Relaxed structures from a DFT study of Ni on Si's site at the C core of the Frank partial of vacancy type in SiC (P63mc)

They can include metastable forms and reference structures, such as a clean host or a free molecule. Learned potentials proposed many of the starting structures, and made any amorphous part.

The defect in the dipole's cell (C360NiSi359, charge +1, net moment 1 μB), relaxed in r2SCAN:
720
Lattice="15.9459 -19.0004 0.0069 16.0182 19.0004 0.1043 0 0 12.3107" pbc="T T T"
C 15.936 -9.073 0.032
Si 19.474 -8.434 0.049
Si 10.658 -5.584 0.022
C 21.254 -8.998 0.051
C 14.193 -6.485 0.052
C 19.48 -6.547 0.072
Si 15.98 -5.928 0.07
Si 21.235 -5.865 0.075
C 16.024 -4.056 0.106
C 21.25 -3.999 0.095
C 10.696 -3.716 0.075
Si 17.789 -3.436 0.111
Si 12.526 -3.318 0.107
C 9.068 2.904 0.074
Si 10.761 3.773 0.137
Si 21.249 3.988 0.146
Si 16.034 4.061 0.15
C 10.707 5.626 0.106
Si 7.126 5.747 0.058
C 21.277 5.849 0.106
C 16.013 5.934 0.12
Si 12.471 6.39 0.113
Si 17.774 6.572 0.114
C 7.131 7.652 0.06
C 12.475 8.264 0.093
C 17.77 8.464 0.09
Si 10.665 8.689 0.082
Si 15.995 9.082 0.089
C 17.86 -1.562 0.151
C 12.616 -1.476 0.188
Si 16.12 -0.93 0.161
Si 21.353 -0.914 0.151
C 16.111 0.934 0.191
Si 14.375 1.559 0.202
Si 19.535 1.551 0.221
C 14.293 3.418 0.157
C 19.492 3.421 0.155
Si 10.885 -0.808 0.261
C 21.271 0.916 0.304
C 10.935 0.985 0.266
Ni 8.991 0.986 0.441
Si 6.356 0.272 1.284
C 25.258 0.46 1.346
C 7.995 -3.352 1.424
C 2.634 -2.9 1.447
Si 4.462 -2.315 1.427
C 4.514 -0.356 1.361
Si 0.792 0.325 1.428
C 16.789 -16.753 1.471
C 18.623 -14.201 1.52
C 13.235 -14.038 1.501
Si 15.033 -13.488 1.514
Si 20.41 -13.518 1.545
C 15.044 -11.57 1.543
C 9.732 -11.101 1.52
Si 13.287 -10.823 1.537
C 7.945 -8.393 1.504
Si 11.515 -8.152 1.541
C 6.161 -5.687 1.481
Si 7.967 -5.254 1.468
Si 24.224 -1.103 1.539
C 30.898 -0.305 1.539
Si 27.186 0.531 1.479
C 6.372 2.278 1.483
Si 2.667 2.88 1.471
C 20.404 -11.591 1.571
Si 18.609 -10.996 1.561
C 18.599 -9.097 1.581
C 13.267 -8.93 1.556
C 23.926 -8.747 1.598
Si 16.83 -8.456 1.578
Si 22.119 -8.305 1.595
C 16.842 -6.566 1.605
C 22.117 -6.438 1.61
C 11.518 -6.268 1.56
Si 18.609 -5.936 1.614
Si 13.336 -5.828 1.591
Si 23.865 -5.709 1.6
C 18.642 -4.063 1.643
C 13.386 -3.973 1.635
C 23.842 -3.89 1.598
Si 15.173 -3.413 1.648
Si 20.393 -3.404 1.642
Si 9.812 -3.05 1.626
Si 25.496 -2.974 1.592
C 29.112 -2.931 1.567
C 27.367 2.52 1.563
Si 29.189 3.026 1.576
Si 8.086 3.279 1.61
Si 23.878 3.798 1.577
C 8.046 5.204 1.598
C 23.934 5.644 1.589
Si 25.755 6.001 1.602
Si 9.791 6.105 1.635
Si 20.416 6.506 1.643
C 9.801 7.986 1.623
Si 7.986 8.377 1.6
C 15.127 8.427 1.632
C 20.419 8.388 1.622
Si 23.995 8.716 1.61
Si 13.334 8.949 1.628
Si 18.657 9.075 1.624
C 13.322 10.847 1.606
C 18.642 10.974 1.606
Si 11.513 11.303 1.6
Si 22.2 11.403 1.604
Si 16.859 11.634 1.604
C 11.497 13.218 1.588
C 16.843 13.558 1.583
Si 13.218 14.091 1.58
Si 18.639 14.17 1.579
Si 14.973 16.756 1.555
C 15.249 -1.547 1.691
C 20.483 -1.543 1.683
Si 13.519 -0.906 1.716
Si 18.723 -0.936 1.693
C 13.521 0.936 1.736
C 18.687 0.928 1.749
Si 16.951 1.565 1.727
C 11.682 3.345 1.701
C 16.894 3.44 1.692
C 22.092 3.358 1.689
Si 13.416 4 1.693
Si 18.642 4.056 1.689
C 13.377 5.85 1.658
C 18.642 5.931 1.657
Si 15.131 6.542 1.655
C 9.882 -1.21 1.84
Si 11.774 1.534 1.785
Si 22.164 1.513 1.881
C 8.71 -0.247 2.204
C 7.288 -0.652 2.625
Si 24.478 1.274 2.832
Si 7.152 -2.579 2.921
Si 3.562 0.309 2.93
C 14.044 -16.691 3.005
Si 15.875 -16.097 3.015
C 15.917 -14.173 3.048
Si 12.383 -13.299 3.045
Si 8.848 -7.862 3.044
C 8.833 -5.963 3.025
Si 5.302 -4.972 3.013
C 5.328 -3.032 2.977
C 1.723 -0.325 2.958
C 28.062 -0.269 3.041
C 3.594 2.237 3.001
Si 5.408 2.914 3.031
Si 17.714 -13.555 3.062
C 17.719 -11.637 3.093
C 12.386 -11.385 3.072
Si 15.943 -10.969 3.087
Si 21.269 -10.888 3.117
Si 10.639 -10.573 3.062
C 15.936 -9.073 3.109
C 21.255 -9 3.128
C 10.602 -8.681 3.074
Si 14.178 -8.365 3.101
Si 19.475 -8.435 3.126
Si 24.8 -8.038 3.138
C 14.193 -6.484 3.128
C 19.48 -6.547 3.149
C 24.8 -6.168 3.138
Si 15.98 -5.928 3.146
Si 10.661 -5.586 3.103
Si 26.521 -5.265 3.134
Si 22.989 -3.316 3.136
C 26.493 -3.335 3.128
Si 28.158 -2.331 3.101
C 23.15 -1.419 3.11
Si 29.962 0.357 3.074
C 24.699 3.092 3.094
Si 26.544 3.324 3.112
C 5.391 4.868 3.075
C 26.603 5.246 3.136
Si 7.128 5.737 3.132
Si 23.075 6.325 3.14
C 7.133 7.646 3.133
C 23.078 8.2 3.147
C 10.665 10.567 3.14
C 21.303 10.84 3.146
C 15.976 10.984 3.146
Si 14.176 11.556 3.141
Si 19.535 11.578 3.143
C 14.149 13.497 3.122
C 19.521 13.496 3.123
Si 15.929 14.188 3.119
C 15.906 16.118 3.097
Si 17.728 16.748 3.088
Si 21.235 -5.865 3.152
C 16.023 -4.056 3.181
C 21.25 -3.999 3.172
C 10.707 -3.721 3.158
Si 17.789 -3.436 3.187
Si 12.545 -3.339 3.185
C 17.859 -1.563 3.224
Si 16.117 -0.933 3.233
Si 21.353 -0.914 3.228
C 8.995 2.872 3.194
C 14.293 3.414 3.234
C 19.492 3.421 3.232
Si 10.742 3.765 3.226
Si 21.249 3.988 3.224
Si 16.033 4.059 3.227
C 10.693 5.616 3.189
C 21.277 5.849 3.184
C 16.012 5.932 3.198
Si 12.465 6.384 3.192
Si 17.773 6.571 3.192
C 12.472 8.26 3.171
C 17.77 8.463 3.168
Si 10.663 8.687 3.16
Si 21.322 8.95 3.157
Si 15.994 9.08 3.167
C 12.675 -1.511 3.263
Si 10.973 -0.869 3.331
C 16.104 0.932 3.261
Si 14.367 1.555 3.271
Si 19.535 1.551 3.298
C 11.024 0.917 3.357
C 21.271 0.915 3.381
Si 9.22 1.044 3.461
Si 6.317 0.229 4.325
C 4.483 -0.365 4.437
C 25.258 0.46 4.424
C 16.786 -16.753 4.548
Si 7.969 -5.245 4.547
C 7.996 -3.339 4.494
C 2.624 -2.906 4.527
Si 4.448 -2.321 4.504
Si 0.788 0.325 4.507
Si 2.664 2.88 4.549
C 18.622 -14.201 4.597
C 13.235 -14.038 4.579
Si 15.033 -13.488 4.591
Si 20.409 -13.517 4.623
C 15.044 -11.57 4.621
C 20.405 -11.59 4.648
C 9.732 -11.101 4.598
Si 18.609 -10.996 4.638
Si 13.288 -10.823 4.615
C 13.267 -8.93 4.634
C 7.945 -8.393 4.582
Si 11.515 -8.153 4.62
C 11.52 -6.27 4.64
C 6.163 -5.685 4.558
C 29.111 -2.932 4.644
Si 24.224 -1.103 4.617
C 30.895 -0.306 4.616
Si 27.186 0.531 4.557
C 6.35 2.279 4.556
C 27.367 2.52 4.641
Si 14.972 16.755 4.633
C 18.599 -9.097 4.658
C 23.925 -8.748 4.675
Si 16.83 -8.456 4.655
Si 22.119 -8.305 4.672
C 16.842 -6.566 4.682
C 22.117 -6.437 4.688
Si 18.609 -5.936 4.691
Si 13.339 -5.833 4.672
Si 23.865 -5.709 4.678
C 18.641 -4.063 4.719
C 13.393 -3.982 4.718
C 23.842 -3.89 4.675
Si 15.179 -3.417 4.728
Si 20.392 -3.404 4.719
Si 9.814 -3.023 4.696
Si 25.495 -2.974 4.67
Si 29.189 3.026 4.654
Si 8.039 3.312 4.706
Si 23.878 3.798 4.655
C 8.033 5.217 4.689
C 23.934 5.644 4.667
C 13.374 5.845 4.736
C 18.641 5.93 4.734
Si 25.755 6 4.68
Si 9.782 6.106 4.719
Si 15.129 6.539 4.733
Si 20.416 6.505 4.721
C 9.8 7.986 4.702
Si 7.985 8.375 4.677
C 15.125 8.425 4.71
C 20.418 8.388 4.7
Si 23.995 8.717 4.688
Si 13.333 8.947 4.706
Si 18.656 9.074 4.704
C 13.321 10.845 4.684
C 18.641 10.973 4.686
Si 11.512 11.303 4.677
Si 22.201 11.405 4.683
Si 16.858 11.632 4.682
C 11.497 13.217 4.666
C 16.84 13.555 4.662
Si 13.218 14.09 4.658
Si 18.635 14.167 4.657
C 15.267 -1.552 4.773
C 20.482 -1.544 4.76
Si 13.542 -0.914 4.8
Si 18.723 -0.937 4.768
C 13.553 0.928 4.825
C 18.685 0.927 4.824
Si 16.948 1.563 4.802
C 11.678 3.324 4.774
C 16.894 3.439 4.769
C 22.092 3.357 4.767
Si 13.413 3.995 4.768
Si 18.641 4.054 4.766
C 9.941 -1.185 4.896
Si 11.817 1.51 4.874
Si 22.163 1.512 4.959
C 8.764 -0.092 5.136
C 7.304 -0.575 5.668
Si 24.477 1.274 5.91
Si 7.178 -2.527 5.983
C 1.717 -0.326 6.037
Si 3.555 0.305 6.007
C 14.044 -16.692 6.084
Si 15.875 -16.097 6.094
C 15.917 -14.173 6.126
Si 17.715 -13.555 6.14
Si 12.383 -13.298 6.123
C 12.386 -11.384 6.149
Si 10.638 -10.573 6.14
Si 8.848 -7.858 6.121
C 8.833 -5.957 6.102
Si 5.311 -4.957 6.089
C 5.345 -3.008 6.051
C 28.062 -0.269 6.119
C 3.588 2.236 6.08
Si 5.401 2.911 6.106
C 17.72 -11.637 6.171
Si 15.944 -10.969 6.165
Si 21.266 -10.883 6.196
C 15.937 -9.073 6.187
C 21.253 -8.997 6.206
C 10.601 -8.681 6.152
Si 14.179 -8.366 6.18
Si 19.473 -8.434 6.204
Si 24.799 -8.038 6.216
C 14.195 -6.487 6.208
C 19.479 -6.546 6.227
C 24.8 -6.168 6.215
Si 15.981 -5.929 6.225
Si 21.234 -5.865 6.23
Si 10.661 -5.578 6.178
Si 26.521 -5.265 6.211
C 21.249 -3.999 6.25
C 10.706 -3.71 6.231
Si 22.988 -3.316 6.214
C 26.493 -3.335 6.206
Si 28.158 -2.332 6.179
C 23.149 -1.419 6.188
Si 29.962 0.357 6.153
C 24.699 3.091 6.172
Si 26.544 3.324 6.19
C 5.387 4.87 6.154
C 26.603 5.246 6.214
Si 7.12 5.75 6.214
Si 23.075 6.326 6.217
C 7.129 7.655 6.214
C 23.077 8.2 6.225
C 12.471 8.258 6.249
C 17.77 8.463 6.246
Si 10.663 8.688 6.238
Si 21.322 8.951 6.235
Si 15.994 9.08 6.245
C 10.665 10.567 6.218
C 21.304 10.842 6.224
C 15.975 10.983 6.224
Si 14.176 11.555 6.219
Si 19.538 11.582 6.22
C 14.148 13.496 6.2
C 19.528 13.504 6.199
Si 15.928 14.188 6.197
C 15.903 16.118 6.176
Si 17.724 16.748 6.167
C 16.026 -4.058 6.261
Si 17.791 -3.437 6.266
Si 12.547 -3.338 6.262
C 17.866 -1.564 6.304
C 12.686 -1.511 6.343
Si 16.127 -0.934 6.314
Si 21.351 -0.914 6.306
C 16.117 0.93 6.343
C 8.99 2.866 6.266
C 14.294 3.412 6.311
C 19.491 3.42 6.309
Si 10.738 3.755 6.301
Si 21.249 3.987 6.301
Si 16.034 4.058 6.304
C 10.692 5.61 6.265
C 21.277 5.848 6.261
C 16.012 5.931 6.276
Si 12.463 6.382 6.27
Si 17.773 6.571 6.269
Si 10.98 -0.871 6.4
C 11.038 0.918 6.442
Si 19.532 1.55 6.375
Si 14.385 1.553 6.354
C 21.269 0.915 6.458
Si 9.224 1.032 6.551
Si 6.341 0.24 7.385
C 4.493 -0.358 7.507
C 25.258 0.459 7.502
C 16.787 -16.753 7.628
C 6.165 -5.678 7.635
Si 7.97 -5.233 7.622
C 7.998 -3.321 7.568
C 2.629 -2.902 7.603
Si 4.455 -2.311 7.578
Si 0.792 0.324 7.587
Si 27.186 0.531 7.635
C 6.352 2.287 7.633
Si 2.665 2.879 7.628
C 18.621 -14.201 7.676
C 13.235 -14.038 7.657
Si 15.033 -13.488 7.669
Si 20.408 -13.516 7.701
C 15.044 -11.57 7.699
C 20.404 -11.589 7.727
C 9.732 -11.101 7.675
Si 18.609 -10.995 7.716
Si 13.287 -10.823 7.693
C 18.599 -9.096 7.736
C 13.267 -8.93 7.712
Si 16.83 -8.456 7.733
C 7.945 -8.39 7.659
Si 11.515 -8.151 7.697
C 11.519 -6.267 7.716
Si 13.339 -5.833 7.75
Si 25.495 -2.974 7.747
C 29.111 -2.931 7.723
Si 24.223 -1.103 7.695
C 30.897 -0.305 7.697
C 27.367 2.52 7.718
Si 29.189 3.026 7.732
Si 23.878 3.798 7.732
C 23.934 5.644 7.744
C 11.497 13.218 7.744
C 16.842 13.557 7.739
Si 13.218 14.091 7.736
Si 18.638 14.171 7.733
Si 14.973 16.756 7.712
C 23.925 -8.745 7.754
Si 22.118 -8.304 7.75
C 16.842 -6.566 7.761
C 22.117 -6.437 7.765
Si 18.608 -5.936 7.77
Si 23.865 -5.709 7.755
C 18.641 -4.063 7.799
C 13.394 -3.982 7.797
C 23.842 -3.889 7.753
Si 15.18 -3.417 7.806
Si 20.392 -3.404 7.798
Si 9.814 -3.015 7.772
C 20.483 -1.544 7.84
Si 18.723 -0.937 7.85
Si 8.04 3.317 7.776
C 11.683 3.327 7.849
C 16.895 3.439 7.846
C 22.092 3.357 7.844
Si 13.416 3.997 7.844
Si 18.642 4.055 7.843
C 8.032 5.222 7.765
C 13.376 5.846 7.813
C 18.642 5.931 7.812
Si 25.755 6.001 7.758
Si 9.782 6.107 7.794
Si 15.13 6.54 7.81
Si 20.416 6.506 7.798
C 9.799 7.987 7.778
Si 7.984 8.379 7.756
C 15.126 8.426 7.788
C 20.418 8.388 7.778
Si 23.995 8.718 7.765
Si 13.333 8.947 7.783
Si 18.657 9.076 7.78
C 13.321 10.846 7.761
C 18.642 10.975 7.763
Si 11.512 11.303 7.755
Si 22.203 11.409 7.759
Si 16.859 11.634 7.759
C 15.273 -1.553 7.853
Si 13.551 -0.913 7.877
C 13.566 0.929 7.905
C 18.688 0.927 7.906
Si 11.833 1.514 7.95
Si 16.951 1.563 7.885
C 9.941 -1.178 7.973
Si 22.163 1.512 8.036
C 8.763 -0.075 8.213
C 7.286 -0.557 8.759
Si 24.478 1.273 8.987
C 5.347 -3.006 9.127
Si 7.176 -2.517 9.058
C 1.732 -0.324 9.118
Si 3.578 0.308 9.084
C 14.044 -16.691 9.162
Si 15.875 -16.097 9.172
C 15.917 -14.173 9.204
Si 17.715 -13.555 9.218
Si 12.383 -13.298 9.2
C 17.72 -11.637 9.249
C 12.385 -11.384 9.227
Si 15.944 -10.969 9.243
Si 10.638 -10.572 9.217
C 10.601 -8.679 9.229
Si 8.848 -7.856 9.198
C 8.833 -5.952 9.178
Si 5.312 -4.954 9.165
C 28.062 -0.269 9.197
Si 29.963 0.357 9.231
C 3.596 2.238 9.16
Si 5.409 2.916 9.18
C 24.698 3.091 9.25
C 5.389 4.872 9.232
Si 17.732 16.75 9.245
Si 21.266 -10.883 9.275
C 15.936 -9.073 9.265
C 21.253 -8.996 9.284
Si 14.178 -8.365 9.259
Si 19.473 -8.434 9.282
Si 24.799 -8.037 9.294
C 14.193 -6.484 9.288
C 19.48 -6.546 9.305
C 24.8 -6.167 9.293
Si 15.98 -5.928 9.304
Si 21.235 -5.865 9.308
Si 10.661 -5.578 9.254
Si 26.521 -5.265 9.289
C 16.023 -4.056 9.342
C 21.25 -3.999 9.328
C 10.707 -3.709 9.306
Si 17.789 -3.436 9.345
Si 12.548 -3.336 9.339
Si 22.989 -3.316 9.292
C 26.493 -3.335 9.283
Si 28.159 -2.331 9.256
C 23.15 -1.42 9.266
C 9.002 2.878 9.334
Si 26.544 3.324 9.267
C 26.603 5.246 9.292
C 10.695 5.618 9.339
Si 7.121 5.752 9.291
C 21.277 5.849 9.339
Si 23.075 6.326 9.295
Si 12.466 6.386 9.346
Si 17.774 6.572 9.347
C 7.13 7.656 9.293
C 23.077 8.201 9.302
C 12.472 8.261 9.326
C 17.771 8.465 9.324
Si 10.664 8.689 9.315
Si 21.322 8.952 9.312
Si 15.995 9.082 9.322
C 10.665 10.568 9.296
C 21.304 10.844 9.3
C 15.977 10.985 9.302
Si 14.177 11.557 9.296
Si 19.539 11.584 9.298
C 14.15 13.498 9.278
C 19.53 13.506 9.277
Si 15.931 14.19 9.274
C 15.908 16.12 9.254
C 17.862 -1.563 9.386
C 12.689 -1.509 9.419
Si 16.122 -0.933 9.398
Si 21.353 -0.914 9.384
C 16.114 0.931 9.427
Si 14.38 1.556 9.439
C 14.298 3.415 9.387
C 19.491 3.421 9.387
Si 10.748 3.768 9.374
Si 21.249 3.987 9.379
Si 16.037 4.06 9.381
C 16.014 5.933 9.353
Si 10.992 -0.864 9.465
C 11.052 0.922 9.513
C 21.271 0.915 9.536
Si 19.534 1.551 9.454
Si 9.253 1.058 9.614
Si 6.373 0.274 10.466
C 7.997 -3.322 10.648
C 4.527 -0.355 10.597
C 25.258 0.46 10.579
C 16.789 -16.753 10.705
C 13.235 -14.038 10.734
Si 15.033 -13.488 10.747
C 7.945 -8.391 10.735
C 6.165 -5.678 10.712
Si 7.968 -5.237 10.7
C 2.638 -2.898 10.682
Si 4.468 -2.308 10.657
Si 0.796 0.325 10.663
Si 27.186 0.531 10.713
C 6.37 2.293 10.711
Si 2.668 2.88 10.705
C 18.623 -14.201 10.754
Si 20.41 -13.518 10.779
C 15.044 -11.57 10.776
C 20.405 -11.59 10.806
C 9.732 -11.101 10.752
Si 18.609 -10.996 10.794
Si 13.287 -10.823 10.77
C 18.599 -9.097 10.814
C 13.266 -8.93 10.79
C 23.925 -8.745 10.832
Si 16.83 -8.456 10.811
Si 22.119 -8.304 10.828
Si 11.515 -8.151 10.774
C 16.842 -6.566 10.839
C 22.117 -6.437 10.843
C 11.518 -6.267 10.793
Si 18.609 -5.936 10.848
Si 13.336 -5.828 10.83
Si 23.865 -5.709 10.833
C 23.842 -3.889 10.831
Si 9.814 -3.037 10.848
Si 25.496 -2.974 10.825
C 29.112 -2.93 10.8
Si 24.224 -1.103 10.773
C 30.9 -0.304 10.773
C 27.367 2.52 10.796
Si 29.189 3.026 10.809
Si 23.878 3.798 10.81
C 8.037 5.227 10.842
C 23.934 5.644 10.822
Si 25.755 6.001 10.835
Si 7.985 8.378 10.834
Si 23.995 8.718 10.842
C 13.322 10.847 10.839
C 18.643 10.977 10.84
Si 11.513 11.304 10.833
Si 22.202 11.408 10.837
Si 16.86 11.635 10.837
C 11.497 13.218 10.821
C 16.845 13.559 10.817
Si 13.219 14.091 10.813
Si 18.642 14.174 10.811
Si 14.974 16.757 10.789
C 18.642 -4.063 10.877
C 13.386 -3.973 10.88
Si 15.174 -3.413 10.887
Si 20.393 -3.404 10.876
C 15.254 -1.547 10.937
C 20.483 -1.543 10.917
Si 18.724 -0.936 10.928
Si 8.069 3.318 10.851
C 11.696 3.346 10.918
C 16.895 3.44 10.926
C 22.092 3.358 10.922
Si 13.424 4.004 10.919
Si 18.642 4.056 10.922
C 13.38 5.852 10.889
C 18.642 5.931 10.89
Si 9.788 6.111 10.873
Si 15.133 6.543 10.887
Si 20.416 6.506 10.876
C 9.801 7.99 10.856
C 15.127 8.428 10.865
C 20.419 8.389 10.855
Si 13.334 8.95 10.861
Si 18.657 9.077 10.858
C 9.914 -1.188 11.021
Si 13.526 -0.904 10.964
C 13.543 0.936 10.992
C 18.688 0.928 10.984
Si 11.803 1.537 11.032
Si 16.952 1.565 10.964
Si 22.164 1.513 11.114
C 8.787 -0.154 11.194
C 7.42 -0.525 11.843
Si 24.478 1.274 12.065
C 14.044 -16.691 12.239
Si 15.875 -16.097 12.248
Si 5.318 -4.955 12.245
C 5.363 -2.994 12.209
Si 7.206 -2.536 12.164
C 1.733 -0.323 12.193
Si 3.578 0.31 12.16
C 3.6 2.238 12.236
C 15.917 -14.173 12.281
Si 17.714 -13.555 12.295
Si 12.383 -13.298 12.278
C 17.719 -11.637 12.326
C 12.385 -11.385 12.305
Si 15.943 -10.969 12.321
Si 10.638 -10.573 12.295
C 10.601 -8.681 12.306
Si 14.178 -8.365 12.335
Si 8.847 -7.861 12.275
C 8.831 -5.961 12.255
Si 28.159 -2.331 12.334
C 23.15 -1.419 12.344
C 28.062 -0.269 12.274
Si 29.963 0.357 12.308
Si 5.415 2.912 12.257
C 24.699 3.092 12.327
Si 26.544 3.324 12.345
C 5.393 4.867 12.311
C 15.909 16.12 12.331
Si 17.732 16.751 12.321
Si 21.268 -10.885 12.352
Si 24.8 -8.038 12.372
C 24.8 -6.168 12.371
Si 26.522 -5.265 12.367
Si 22.989 -3.316 12.369
C 26.493 -3.335 12.361
C 26.603 5.246 12.369
Si 23.075 6.326 12.372
C 23.078 8.201 12.38
Si 21.322 8.95 12.389
C 10.665 10.568 12.373
C 21.304 10.842 12.377
C 15.976 10.985 12.379
Si 14.177 11.557 12.374
Si 19.54 11.584 12.375
C 14.15 13.498 12.355
C 19.533 13.509 12.355
Si 15.931 14.19 12.352
